Computed values

tetragonal Bi$_{2}$Ca$_{2}$Sr$_{2}$S (I4/mmm) by HSE -> clamped-ion dielectric permittivity ε(∞) 9.01, refractive index 3.00, birefringence δ 0.105, electronic zero-frequency reflectivity R(0) 0.250, electronic part of the polarisability (α$_{el}$) 40.8 Å³ per formula unit
AgVO2F2 (P21/m) by HSE -> clamped-ion dielectric permittivity ε(∞) 4.10, refractive index 2.03, birefringence δ 0.413, electronic zero-frequency reflectivity R(0) 0.115, electronic part of the polarisability (α$_{el}$) 9.53 Å³ per formula unit
monoclinic (H$_{3}$O)Al(H$_{5}$O$_{2}$)F$_{5}$·2H$_{2}$O (Pc) by HSE -> clamped-ion dielectric permittivity ε(∞) 1.98, refractive index 1.41, birefringence δ 0.042, electronic zero-frequency reflectivity R(0) 0.029, electronic part of the polarisability (α$_{el}$) 10.7 Å³ per formula unit
monoclinic Pr$_{5}$As$_{2}$O$_{10}$Cl (C2/m) by r²SCAN -> clamped-ion dielectric permittivity ε(∞) 4.08, ionic dielectric constant 16.8, refractive index 2.02, birefringence δ 0.088, electronic zero-frequency reflectivity R(0) 0.114, electronic part of the polarisability (α$_{el}$) 35.7 Å³ per formula unit
BiInIrO6 (P-31c) by HSE -> clamped-ion dielectric permittivity ε(∞) 10.5, refractive index 3.24, birefringence δ 0.112, electronic zero-frequency reflectivity R(0) 0.279, electronic part of the polarisability (α$_{el}$) 21.9 Å³ per formula unit
wurtzite-stannite ZnAg$_{2}$GeS$_{4}$ by r²SCAN -> clamped-ion dielectric permittivity ε(∞) 6.32, ionic dielectric constant 2.63, refractive index 2.51, birefringence δ 0.110, electronic zero-frequency reflectivity R(0) 0.186, electronic part of the polarisability (α$_{el}$) 26.2 Å³ per formula unit
rhombohedral AlCuP$_{2}$S$_{6}$ (R3) by r2SCAN and r2SCAN+rVV10 -> clamped-ion dielectric permittivity ε(∞) 6.26, ionic dielectric constant 2.71, refractive index 2.50, birefringence δ 0.631, electronic zero-frequency reflectivity R(0) 0.184, electronic part of the polarisability (α$_{el}$) 30.1 Å³ per formula unit
Ba4In2Te2Se5 (P4/mbm) by HSE -> clamped-ion dielectric permittivity ε(∞) 6.14, refractive index 2.48, birefringence δ 0.139, electronic zero-frequency reflectivity R(0) 0.180, electronic part of the polarisability (α$_{el}$) 63.3 Å³ per formula unit
orthorhombic MgEuH$_{4}$ (Cmc2$_{1}$) by r2SCAN and HSE06 -> clamped-ion dielectric permittivity ε(∞) 4.68, ionic dielectric constant 7.34, refractive index 2.16, birefringence δ 0.055, electronic zero-frequency reflectivity R(0) 0.135, electronic part of the polarisability (α$_{el}$) 9.23 Å³ per formula unit
trigonal Sn$_{2}$FeLa$_{6}$S$_{14}$ (P3) by HSE -> clamped-ion dielectric permittivity ε(∞) 6.28, refractive index 2.51, birefringence δ 0.001, electronic zero-frequency reflectivity R(0) 0.185, electronic part of the polarisability (α$_{el}$) 85.3 Å³ per formula unit
tetragonal Ti$_{2}$Y$_{2}$O$_{5}$Se$_{2}$ (I4/mmm) by HSE -> clamped-ion dielectric permittivity ε(∞) 6.22, refractive index 2.49, birefringence δ 0.080, electronic zero-frequency reflectivity R(0) 0.183, electronic part of the polarisability (α$_{el}$) 26.4 Å³ per formula unit
orthorhombic CsN$_{2}$H$_{5}$ (Pnma) by HSE -> clamped-ion dielectric permittivity ε(∞) 2.62, refractive index 1.62, birefringence δ 0.080, electronic zero-frequency reflectivity R(0) 0.056, electronic part of the polarisability (α$_{el}$) 7.94 Å³ per formula unit